First-principles data

Mn3Co4Ga [I4/mmm], j: 0.62, double counting: fixed, bands: r2scan, kelvin: 600 | r²SCAN+DMFT at 600 K with J = 0.62 eV and a fixed double counting | resistivity's change with a tenth of the assumed scattering rate: 4 % | paramagnet's power factor at 600 K by DMFT: 0.0 μW/(cm K²) | paramagnet's electronic thermal conductivity at 600 K by DMFT: 10.7 W/(m K)
hexagonal Pd2Ge [P-62m] | r²SCAN+rVV10 | volume: 14.9 Å³ per atom